Calculated properties

r2SCAN+rVV10 gives a rearranged form of fluorinated α-Al2O3(1-102), with terminal F and bridging F, after adsorbing 6.6 HF per nm² (1.22 nm² cell) (remark: a rebuilt layer, which a real surface needn't reach; from a provisional projection) a mean ICOHP in the unmodified structure for the back bonds to Al that remain intact when surface F binds 1 added H and is lifted of -4.85 eV and a mean ICOHP per surviving F–Al back bond on the modified surface (lifted surface F bonded to 1 of the added H atoms) of -5.65 eV.